{"compound": "amorphous HfO2 on amorphous In2O3", "system": "O atom (bonded to 1 S at 1.51 Å and 2 Hf at 2.27 to 2.35 Å; bonded to the added S; 1.5 Å into the amorphous HfO2 from the interface) at an O vacancy with added S (charge +6; 2.2 Å into the amorphous HfO2 from the interface) in a stack", "method": "HSE06 ΔSCF", "remark": "atoms' shifts narrowly missed their lab check; one small model of the interface; includes a wider rearrangement of the stack; includes this model's interface dipole", "O 1s core-electron binding energy shift (ΔCEBE), zeroed at the interior average of the amorphous In₂O₃ film without the defect [eV]": 3.48}
{"compound": "NO adsorbed on Rh(111) precovered with 2.5 Me-amd per nm²", "system": "1.57 nm² cell, Me-amd: N,N'-dimethylacetamidinate", "method": "optB88-vdW//rev-vdW-DF2", "remark": "the same calculation in rev-vdW-DF2 missed its lab check on clean surfaces; the clean surface's cell may differ in width", "shift in adsorption energy vs. the clean surface (positive if weaker) [eV]": -0.25}
{"compound": "diamond (carbon)", "system": "complex formed by Sn on a lattice site and H at an interstitial site (Sn(C)–Hᵢ), total magnetization (μB): 1 for q = 0, 0 for q = -1", "method": "HSE06", "remark": "the pair isn't bound at some charges; such values missed their lab check", "PL band width W(0 K) for electron capture by the 0 state [eV]": 0.33, "emission FWHM at 0 K for hole capture in charge state -1 [eV]": 0.29}
{"compound": "(101) surface of α-cristobalite SiO₂ with 4.9 Q³ silanols per nm²", "system": "reaction O-H* + TiCp(OMe)3 → O-Ti(C5H5)(OMe)2* + MeOH (first ligand exchange), lateral cell size 1.63 nm²", "method": "r2SCAN+rVV10", "saddle-point distance R(H···O) of the bond formed in the reaction [Å]": 1.30, "saddle-point distance R(Ti···O) of the bond formed in the reaction [Å]": 2.18, "saddle-point distance R(O···H) of the bond broken in the reaction [Å]": 1.11, "saddle-point distance R(Ti···O) of the bond broken in the reaction [Å]": 2.16, "lower limit of the transition-state imaginary vibrational frequency [1/cm]": 319}
{"compound": "bare Ru(0001)", "system": "band of the symmetric Ru-C stretch of CH3 bonded to three Ru (one mode per cell) at the reacting site after the step InMe3 → InMe2* + Me*, 1.0 nm² cell", "method": "r2SCAN+rVV10", "remark": "not checked against measurements; the product may have lower forms", "infrared intensity per cell for polarization perpendicular to the surface [km/mol]": 0.2}
{"compound": "clean hexagonal 4H-SiC(112̄0)", "system": "Si atom (in ClH2Si; bonded to 2 H and Cl, and to C of the surface) of reacted SiH2Cl2 (split into ClH2Si (on C and Si) and Cl (on Si)), areal coverage of 0.93 per square nanometer", "method": "HSE06 ΔSCF on r2SCAN+rVV10 geometries", "remark": "its lab check passed, but had no case like this; other products may be lower", "Si 2p3/2 core-level binding energy (CLBE, from the surface's pre-adsorption vacuum level, aligned to one measured peak) [eV]": 107.31, "Si 2p3/2 relative binding energy (substrate line set to zero) [eV]": 1.75}
{"compound": "Ta₄N₃", "space_group": "I4/mmm", "system": "In at the N position (InN), B1-derived structure with ordered vacancies, energetically preferred inequivalent site", "method": "optB86b-vdW on r2SCAN geometries", "remark": "not checked against measurements", "solution energy of In relative to bulk In and N₂ [eV]": 10.45}
{"compound": "CdMg₃Te₄", "space_group": "P4̄3m", "system": "P at the Te position (PTe), ordered alloy", "method": "DD-RSH-CAM", "remark": "this method missed its lab check", "minimum stable charge state [e]": -1}
{"compound": "W", "space_group": "Pm-3n", "system": "interstitial P, under 1 bar each of PH3 and H2, if no compound forms", "method": "r2SCAN", "remark": "not checked against measurements", "log10 of the equilibrium concentration of dissolved P in atoms per host atom at 100 °C": -52.7, "log10 of the equilibrium concentration of dissolved P in atoms per host atom at 400 °C": -29.1, "log10 of the equilibrium concentration of dissolved P in atoms per host atom at 800 °C": -18.0}
{"compound": "monoclinic hafnium dioxide", "system": "complex formed by Ta at the Hf position and Y at the Hf position (TaHf–YHf), charge -1, spin 1/2, about C1 symmetry, nucleus: O with 1 Ta at 2.03 Å and 2 Hf at 2.07 to 2.12 Å, 2.03 Å from the atom with the most spin", "method": "PBEsol on HSE06 geometries", "a_iso(¹⁷O) [MHz]": 3.76, "A_dip(¹⁷O) (A∥ = A_iso + 2A_dip) [MHz]": -2.84, "¹⁷O CQ [MHz]": -1.52, "site spin magnetisation (Voronoi-cell integration) [electrons]": 0.036}
{"compound": "IrSi", "space_group": "Pnma", "system": "neutral Ir vacancy", "method": "PBEsol on r2SCAN geometries", "remark": "not checked against measurements", "E_form vs. elemental bulk Ir [eV]": 1.80}
{"compound": "CH₃N(CH₂)CH₂* dissociating to CH₂N(CH₂)CH₂* + H* on Al/Cu-terminated η2-CuAl(001) (b < c < a)", "method": "harmonic transition-state theory on optB88-vdW//rev-vdW-DF2", "remark": "the same calculation in rev-vdW-DF2 missed its lab check on barriers", "log10 of the forward rate coefficient in s⁻¹ at 200 °C": 0.0, "log10 of the forward rate coefficient in s⁻¹ at 300 °C": 2.3, "log10 of the forward rate coefficient in s⁻¹ at 400 °C": 4.0, "log10 kb (s⁻¹ per site, unit coverages) at 300 °C": 6.7}
{"compound": "amorphous InGaZnO_x (In/Ga/Zn molar ratio 2/3/1)", "system": "O atom (of a hydroxyl; neighbours Ga at 1.88 Å (which has 4 O), Ga at 1.95 Å (5 O); H at 1.011 Å; 1.01 Å from the defect) at interstitial H (charge +1; as a hydroxyl; nearest metals Ga at 2.3 Å, Ga at 2.5 Å, Ga at 2.5 Å, Ga at 2.9 Å and Zn at 3.0 Å)", "method": "HSE06 on r2SCAN geometries", "remark": "such values missed their lab check; a learned potential made the glass; includes a lasting rearrangement of the glass", "¹⁷O quadrupole coupling constant (C_Q) [MHz]": 6.03, "electric field gradient asymmetry parameter": 0.16}
{"compound": "aqueous cleavage of the Si-P bond of SiH2(OH)-PH2 (a cluster model of phosphorus-doped silicon) by F⁻ with NH4⁺", "system": "extra explicit H2O: 3, etchant: 1 mol/L, preassociated, mechanism: associative", "method": "ωB97M-V/SMD//B3LYP-D4", "remark": "this method missed its lab check; in ωB97M-V/SMD it lies below a neighboring minimum, so is no barrier from that side", "ΔG(TS3, H transfer) vs. separated reactants at 25 °C [kJ/mol]": 26.3}
{"compound": "diamond cubic elemental silicon", "space_group": "Fd3̄m", "system": "complex formed by Sb on a lattice site and the Si self-interstitial (Sb(Si)–Siᵢ), total magnetization 0 μB (charge +1) and 1 μB (charge 0), defect in a metastable atomic configuration at charges +1 and 0", "method": "DD-r2SCAN", "remark": "such values missed their lab check", "lattice relaxation energy in charge state +1, starting from the relaxed structure of charge state 0 [eV]": 0.07, "Huang–Rhys factor on the q = +1 potential energy surface, starting from the q = 0 structure": 3.8, "energy of the effective phonon mode at charge +1, 1D configuration coordinate for the +1/0 transition [meV]": 20, "lattice relaxation energy in charge state 0, starting from the relaxed structure of charge state +1 [eV]": 0.07, "Huang–Rhys factor on the q = 0 potential energy surface, starting from the q = +1 structure": 3.6, "energy of the effective phonon mode at charge 0, 1D configuration coordinate for the +1/0 transition [meV]": 20}
{"compound": "Si₂N₂O in the amorphous state", "system": "reaction Si-N + H2S → Si-SH + H-N of one molecule with one Si-N bond, at one 1.69 Å bond picked as typical, with the attacked Si bonded to 3 N and 1 O, and the leaving N to 3 Si at angles of 121° and 139° to the bond, before the molecule comes", "method": "r2SCAN+rVV10", "remark": "a learned potential made the glass", "q_Bader(attacked Si) [e]": 3.09, "Bader charge on the leaving N atom [e]": -2.33}
{"compound": "initially bare (110)-oriented rutile GeO₂ after a surface uptake of 8.4 × 10¹⁴ HCl/cm²", "system": "reaction HCl(g) → HCl(surface, split or whole), A = 1.07 nm² per surface cell", "method": "r2SCAN+rVV10", "remark": "not checked against measurements; sensitive to the slab's thickness", "average reaction energy from zero to this coverage [eV]": -0.96, "coverage-averaged reaction energy, 5.6 nm⁻² → this coverage [eV]": -0.38}
{"compound": "tetragonal PbTiO3", "space_group": "P4mm", "system": "Bi on Ti's site", "method": "DD-RSH-CAM", "nearest-neighbour Bi–O distance, charge state +1 [Å]": 1.97, "off-center distance of the Bi dopant, charge state +1 [Å]": 0.14, "nearest-neighbour Bi–O distance, charge state -1 [Å]": 2.16, "off-center distance of the Bi dopant, charge state -1 [Å]": 0.18}
{"compound": "amorphous InGaZnO_x (In/Ga/Zn molar ratio 1/4/1)", "system": "O atom (bonded to 1 In and 2 Ga at 1.92 to 2.20 Å), quenched, defect-free, sample ID 4", "method": "r2SCAN", "remark": "such values missed their lab check; a learned potential made the glass", "¹⁷O quadrupole coupling constant (C_Q) [MHz]": 3.29, "electric field gradient asymmetry parameter": 0.71}
{"compound": "loss of H⁺ from [Sc(C₂O₄)(H₂O)₅]⁺ to give [Sc(C₂O₄)(OH)(H₂O)₄] in water", "system": "ligand, in any protonation state: oxalate", "method": "ωB97M-V/SMD//B3LYP-D4 with 12 explicit outer waters", "remark": "this method missed its lab check; the method's mean absolute error on like measurements is 1.6 log units", "dissociation constant (pKa, 25 °C)": 6.7, "standard molar Gibbs energy of reaction at 25 °C [kJ/mol]": 38.3}
{"compound": "amorphous InGaZnO_x (In/Ga/Zn molar ratio 2/1/2)", "system": "O atom (bonded to 2 In and 2 Zn; 3.80 Å from the defect) at an O vacancy (charge 0; the missing O was bonded to 1 Ga and 3 Zn; nearest metals Zn at 1.2 Å, Ga at 1.9 Å, Zn at 2.3 Å, Zn at 2.6 Å and Zn at 3.6 Å)", "method": "HSE06 on r2SCAN geometries", "remark": "such values missed their lab check; a learned potential made the glass", "¹⁷O quadrupole coupling constant (C_Q) [MHz]": -1.29}
{"compound": "H elimination from adsorbed SiH₂I₂ to adsorbed SiHI₂ on Si-terminated PtSi(011) (lattice axes b < a < c) carrying 10.1 F/nm²", "system": "lateral cell area: 1.58 nm²", "method": "rev-vdW-DF2", "remark": "this method missed its lab check on clean surfaces' barriers; the layer has a lower arrangement that the search missed; the surface itself rearranges; counts from the reactant's rearranged layer; the top may be too high, as its layer is in a higher form than the reactant's; may include a further rebuilding of the surface; it binds differently on the clean surface", "change in apparent activation energy relative to the clean surface, both measured from the gas phase [eV]": 0.14}
{"compound": "interstitial H near the Ge(001)/HfO₂ interface", "system": "7.0 Å from interface 1 into the Ge, upper Ge(001)–HfO₂ interface, q = +1: bonded to 2 Ge, q = -1: bonded to 1 Ge", "method": "HSE06", "remark": "one site in one model; this method missed its lab check", "+1/-1 trap level above the germanium valence band edge [eV]": 0.33, "depth of the (+1/-1) transition level below the Ge conduction band edge [eV]": 0.33, "ε(+1/-1) − E_VBM, a-HfO₂ [eV]": 2.13, "(+1/-1) charge transition level below the CBM of amorphous HfO₂ [eV]": 3.42}
{"compound": "amorphous oxide of In and Ga in the atomic ratio 1:2", "system": "O atom (bonded to 2 In and 2 Ga; to 1 In and 2 Ga without the defect; 3.98 Å from the defect) at an O vacancy with two H 3.5 and 4.1 Å away (charge 0; as two H on metals; the missing O was bonded to 1 In and 2 Ga; the metals nearest to the vacant site are Ga at 2.0 Å, In at 2.0 Å, Ga at 2.3 Å, In at 3.0 Å and In at 3.5 Å)", "method": "HSE06 on r2SCAN geometries", "remark": "such values missed their lab check; a learned potential made the glass", "¹⁷O quadrupole coupling constant (C_Q) [MHz]": 3.32}
{"compound": "amorphous phase of InGaZnO₄ (270 K/ps quench)", "system": "In atom (with a share of the trapped electrons; neighbours O at 2.08, 2.10 and 2.23 Å; nearest metal Zn at 2.66 Å; 1.57 Å from the defect) at an O vacancy with one H 3.5 Å away (charge -1; as H on metal; the missing O was bonded to 1 In and 3 Zn; the metals nearest to the vacant site are In at 1.6 Å, In at 1.8 Å, Zn at 2.0 Å, Zn at 3.6 Å and In at 3.9 Å)", "method": "LAK ΔSCF on r2SCAN geometries", "remark": "not checked against measurements; a learned potential made the glass; metals trap two of the electrons, and in HSE06 such forms are almost never as stable as charge +1; includes a lasting rearrangement of the glass; without the cell's charged background, about 0.2 eV higher per unit of positive charge", "core-electron binding energy shift ΔCEBE of In 3d from the In mean in the defect-free film [eV]": 0.41}
{"compound": "Si diffusion along the Σ11 (113)[1-10] symmetric tilt grain boundary in bcc Mo", "method": "r2SCAN", "remark": "this method missed its lab check", "Si_Mo–V_Mo pair migration barrier along [11̄0] [eV]": 1.63, "Si_Mo–V_Mo pair migration barrier along [332̄] [eV]": 2.59, "Em^[11̄0] (Si interstitial/interstitialcy) [eV]": 1.07, "Em^[332̄] (Si interstitial/interstitialcy) [eV]": 2.54}
{"compound": "V_Ga close to the coherent Al₀.₅Ga₀.₅N/GaN(0001) heterointerface, Al₀.₅Ga₀.₅N strained to GaN", "system": "6.2 Å inside GaN from its Ga-polar (0001) interface with Al₀.₅Ga₀.₅N (interface 1), bonded to 4 N", "method": "HSE06", "remark": "one site in one model", "net magnetic moment (spin only) in charge state -3 [Bohr magnetons]": 0.00, "shortest N-N distance across the vacancy in charge state -3 [Å]": 3.49}
{"compound": "gaseous Rh(PF3)", "system": "name: (trifluorophosphine)rhodium", "method": "binary-encounter-Bethe (BEB) theory on G0W0 levels//ωB97X-D3(BJ)", "remark": "not checked against measurements", "total electron-impact ionization cross section Q_ion(8 eV) [Å²]": 0.0201, "total electron-impact ionization cross section Q_ion(10 eV) [Å²]": 0.456, "total electron-impact ionization cross section Q_ion(12 eV) [Å²]": 1.38, "total electron-impact ionization cross section Q_ion(15 eV) [Å²]": 2.70, "total electron-impact ionization cross section Q_ion(20 eV) [Å²]": 5.00, "total electron-impact ionization cross section Q_ion(30 eV) [Å²]": 8.65}
{"compound": "hafnium disilicide (HfSi₂)", "space_group": "Cmcm", "system": "free-standing (001) slab, 1.82 nm thick,, conduction along [11̄0] at 300 K, 10 atomic planes thick", "method": "PBEsol on rescaled r2SCAN geometries", "remark": "not checked against measurements", "G_ball/W [G₀/nm]": 4.33, "area-specific ballistic conductance G_bal/A [×10¹⁵ S/m²]": 0.185, "Sharvin conductance per unit area relative to the bulk value": 0.717, "bulk-normalized conductivity (CRTA, same τ as bulk)": 0.470}
{"compound": "the reaction Ni(iPr-amd)2* → Ni(CH3CH(CH3)NC(CH3)NC(CH3)CH3)(iPr-amd)* + H* on Al-terminated Ni2Al3(10-11)", "system": "iPr-amd: N,N'-diisopropylacetamidinate", "method": "rev-vdW-DF2", "remark": "the barrier may be far too high, as the path may not begin at the reactant's lowest pose", "stretched C-H bond length in the TS geometry (bond breaking) [Å]": 1.99, "magnitude of the TS imaginary frequency with the slab atoms held fixed [1/cm]": 378, "Bader charge on the adsorbate in the transition state (net) [e]": -3.26, "zero-point energy correction to the forward activation energy [eV]": -0.19}
{"compound": "amorphous oxide of Ga and Zn in the atomic ratio 1:5", "system": "Zn atom (bonded to 3 O; to 4 O without the defect; 1.61 Å from the defect) at an O vacancy (charge 0; the missing O was bonded to 4 Zn; nearest metals Zn at 1.6 Å, Zn at 1.7 Å, Zn at 1.7 Å, Zn at 2.0 Å and Zn at 3.1 Å)", "method": "r2SCAN", "remark": "not checked against measurements; a learned potential made the glass; with the core hole its sign may differ", "Zn 1s binding energy shift in the initial-state approximation, relative to the Zn mean in the pristine film [eV]": 1.10, "change in the atom's initial-state Zn 1s binding energy on introducing the defect [eV]": 1.06}
{"compound": "amorphous InGaZnO_x (In/Ga/Zn molar ratio 2/1/3)", "system": "O atom (bonded to 2 In and 1 Zn; 3.58 Å from the defect) at an O vacancy (charge 0; the missing O was bonded to 2 In, 1 Ga and 1 Zn; nearest metals In at 1.7 Å, Zn at 1.9 Å, Ga at 2.1 Å, In at 2.7 Å and Zn at 3.7 Å)", "method": "HSE06 on r2SCAN geometries", "remark": "such values missed their lab check; a learned potential made the glass", "¹⁷O quadrupole coupling constant (C_Q) [MHz]": 5.14}